Computed values

formula & space group & case & theory & remark & result \\
\hline
Rb2NaHoF6 & I4/m & - & DFT-r2SCAN & - & maximum atom-resolved spin moment 3.915 μ_B \\
RbFrSb$_3$ & Fmmm & Sb-site Si (site 1 of 2), 1 in every 18 substituted & DFT-r2SCAN & doubtful: the moment doesn't fit the electron count, so bands are partly filled on this k-mesh & total magnetic moment per cell 0.750 μ_B; maximum atom-resolved spin moment 0.126 μ_B \\
Sn2GeSi11 & P1 & In substituting for Sn (next to 2 Si and 2 Sn), 1 in 4 & GFN1-xTB (tight binding) & - & near-Fermi-level density of states (DOS, window half-width ≈ 0.4 eV) 0.098 states/eV per atom \\
WNb$_2$HfN$_4$ & P-6m2 & (11-20) slab, 7.4 Å slab & r2SCAN+SOC & - & calculated band gap 0.00 eV \\
SnAu$_2$Pd$_3$As$_2$ & Cm & - & DFT (LDA) & - & near-Fermi-level density of states (DOS, window half-width ≈ 0.4 eV) 0.402 states/eV per atom \\
BaCa3Ge2 & Pmc21 & (110) surface, 13.0 Å film & DFT-r2SCAN & - & ionization potential 2.43 eV \\
SrH$_4$N$_2$ & I4$_1$/amd & (001) slab, 8.2 Å slab & DFT-HSE06 & - & calculated band gap 3.46 eV \\
CdBeSi$_2$As$_4$ & I-4 & Cd-site Al, 1 in every 4 substituted & DFT-r2SCAN & - & substitution energy E$_{sub}$ 0.27 eV \\
D03-ordered AlFe$_3$ & - & Al-site Au, 1 in every 8 substituted & DFT-r2SCAN & - & cell parameter a 5.816 Å; doped-site bond distance d$_{avg}$, averaged over the 8 nearest neighbours 2.567 Å; per-atom volume change ΔV/V$_0$ 1.573 % \\
LaRhPdSi2 & I-4m2 & neutral Si interstitial, 25-atom cell & DFT-r2SCAN & - & maximum host-atom displacement Δr$_{max}$ 0.819 Å \\
ZnMg$_4$STe$_2$Se$_2$ & P1 & - & DFT-HSE06 & - & calculated band gap 3.09 eV \\
KCsO & C2/m & (001) slab, 20.3 Å slab & DFT (LDA) & - & ionization potential 2.03 eV \\
Ga$_4$ZnCu$_3$Ca$_2$ & P-4m2 & Ga-site Sn (site 3 of 3), 1 in every 16 substituted & DFT-r2SCAN & doubtful: the cells may differ in a second way, such as a distortion that only some of them made, so their differences needn't come from the stated change & cell parameter a 4.208 Å; c 10.13 Å; doped-site bond distance d$_{avg}$, averaged over the 5 nearest neighbours 2.638 Å \\
Y$_5$TeSe$_5$ & P-1 & neutral Kr interstitial defect, 33-atom simulation cell & DFT-HSE06 & - & near-Fermi-level density of states (DOS, window half-width ≈ 0.4 eV) 0.290 states/eV per atom \\
Pt$_3$Hf$_5$ & I4/mcm & - & mBEEF & - & near-Fermi-level density of states (DOS, window half-width ≈ 0.4 eV) 1.004 states/eV per atom \\
BaHBrCl & Pm & - & DFT-PBEsol & - & incompressibility 31 GPa \\
Ir$_3$Ti$_2$Ca & P4/mmm & neutral Ca self-interstitial, 54-atom simulation cell & rMS-RPBEl & doubtful & near-Fermi-level density of states (DOS, window half-width ≈ 0.4 eV) 0.498 states/eV per atom \\
rhombohedral AlBiO$_3$ & - & Bi-site P, 1 in every 8 substituted & RS-DDH & - & calculated largest gap near E$_F$ 3.958 eV; calculated occupied-unoccupied gap 3.958 eV \\
CsLaTe2 & R-3m & (11-20) surface, 14.1 Å film & DFT-r2SCAN & - & ionization potential 4.33 eV \\
Al$_5$NP$_3$As & Imm2 & (100) slab, 7.5 Å slab & DFT (LDA) & - & ionization potential 5.26 eV \\
AlZn$_2$Y$_4$Mg & R-3m & (10-10) slab, 7.3 Å slab & PET-OMat-S (machine-learned potential) & - & surface energy γ 1.02 J m-2 \\
MoW$_4$Ta & P2$_1$/m & (001) slab, 15.5 Å slab & DFT-r2SCAN & - & mean nearest-neighbor separation 2.676 Å; separation of the film's two opposite outermost atomic planes 14.06 Å; minimum interatomic distance 2.537 Å \\
AuPtHf$_2$ & P2$_1$/m & (100) slab, 10.2 Å slab & DFT-PBEsol & - & surface energy γ 1.78 J m-2 \\
Cr$_3$TaS$_8$ & R-3m & neutral Cr self-interstitial, pure-element reservoirs, 24-atom supercell & BEEF-vdW & doubtful: it includes the strain energy of another functional's geometry & defect formation enthalpy ΔH$_f$ -1.59 eV \\